{"compound": "monoclinic ZrO2", "space_group": "P21/c", "system": "vacancy of Zr, charge -4, atom: Zr with 7 O at 1.95 to 2.41 Å, 3.2 Å from the defect", "method": "r²SCAN", "net Bader charge on Zr in the ground state [e]": 2.62, "change in Zr Bader charge relative to the perfect crystal [e]": -0.04}